Calculated properties

Task: estimate the PBE+D3(BJ) result for a 2D form of ZrHfS$_{4}$ (C2/m, monoclinic) (1 layer).
Answer: cleaving energy 0.40 J m⁻²

Task: estimate the PET-OMat-S+D3(BJ) (machine-learned potential) result for a 2D form of Ga$_{5}$InTe$_{6}$ (Cm, monoclinic) (1 layer).
Answer: cleaving energy 0.30 J m⁻²

Task: estimate the DFT (LDA) result for a 2D form of SnPbO$_{2}$ (Imma, orthorhombic) (2 layers).
Answer: cleaving energy 0.40 J m⁻²

Q: What does PBE+D3(BJ) give for a 2D form of Zr$_{2}$S$_{2}$SeTe (Pm, monoclinic) (1 layer)?
A: The cleaving energy is 0.42 J m⁻².

Task: estimate the PBE+D3(BJ) result for a 2D form of As$_{4}$P$_{3}$Br$_{3}$ (Cm, monoclinic) (1 layer).
Answer: cleaving energy 0.32 J m⁻²

Q: What does PBE+D3(BJ) give for a 2D form of Ta$_{3}$Br$_{8}$ (P-3m1, trigonal) (1 layer)?
A: The cleaving energy is 0.32 J m⁻².

Q: What does PBE+D3(BJ) give for a 2D form of V$_{2}$CO$_{2}$ (I-4m2, tetragonal) (3 layers)?
A: The cleaving energy is 0.47 J m⁻².

Q: What does r²SCAN+D3(BJ) give for a sheet of ZrTe5 (Cmcm) (2 layers) (remark: doubtful)?
A: The cleaving energy is 0.29 J m⁻².

Task: estimate the rev-vdW-DF2 result for a 2D form of Sn$_{2}$SSe (Amm2, orthorhombic) (3 layers).
Answer: cleaving energy 0.50 J m⁻²

Task: estimate the PET-MAD-S 1.6+D3(BJ) (machine-learned potential) result for a 2D form of Mo$_{2}$W$_{2}$S$_{5}$Se$_{3}$ (Cm, monoclinic) (1 layer).
Answer: cleaving energy 0.48 J m⁻²

Q: What does SevenNet-l3i5+D3(BJ) (machine-learned potential) give for a 2D form of poitevinite (H$_{2}$CuSO$_{5}$) (2 layers)?
A: The cleaving energy is 0.85 J m⁻².

Q: What does PBE+D3 give for a 2D form of Bi$_{2}$Sb$_{2}$Se$_{3}$Te$_{3}$ (C2/m, monoclinic) (2 layers)?
A: The cleaving energy is 0.43 J m⁻².

Q: What does PBE+D3(BJ) give for a 2D form of NbSe$_{2}$ (niobium diselenide) (P6$_{3}$/mmc, hexagonal) (1 layer)?
A: The cleaving energy is 0.63 J m⁻².

Q: What does DFT-PBEsol give for a sheet of BN (P-6m2) (2 layers) (remark: doubtful: it includes the strain energy of another functional's geometry)?
A: The cleaving energy is 0.03 J m⁻².

Task: estimate the r²SCAN+D3(BJ) result for a sheet of Mo2SSe3 (P2/m) (2 layers).
Answer: cleaving energy 0.46 J m⁻²

Task: estimate the PBE+D3(BJ) result for a 2D form of Sn$_{2}$SeS$_{3}$ (P-3m1, trigonal) (2 layers).
Answer: cleaving energy 0.36 J m⁻²